Al₂CoSi₂ (space group C2/m); DFT (PBEsol); formation energy: -0.3 eV per atom
PdRu₂Si₂ (space group P4/mbm); DFT (r2SCAN); formation energy: -0.5 eV per atom
Ga₅InB₂P₈ (space group R3m); PET-OMat-S (machine-learned potential); formation energy: -0.2 eV per atom
Nb₃Si₅C₆Ge₂ (space group P3m1); r²SCAN+rVV10; formation energy: 0.0 eV per atom
Sn₃Pd₄La₂Si (space group P4̄m2); SevenNet-0 (machine-learned potential); formation energy: -0.8 eV per atom
YIn₃Sc₂N₆ (space group P3m1); DFT (PBEsol); formation energy: -0.9 eV per atom
PtPd₄RuSi₃ (space group Amm2); DFT (PBEsol); formation energy: -0.7 eV per atom
AlIrTiCa (space group P4/nmm); DFT (PBEsol); formation energy: -0.3 eV per atom
Zn₃Sn₂Te₂O₃ (space group P1); DFT (PBEsol); formation energy: -0.8 eV per atom
Nb₃Hf₂Te₄ (space group Cm); hybrid DFT (HSE06) (remark: doubtful: it includes the strain energy of another functional's geometry); formation energy: -0.7 eV per atom
Al₂Pt₃Co (space group P4mm); DFT (LDA) (remark: doubtful: it includes the strain energy of another functional's geometry); formation energy: -0.6 eV per atom
Ga₃In₂N₂Sb₃ (space group R3m); DFT (r2SCAN); formation energy: 0.1 eV per atom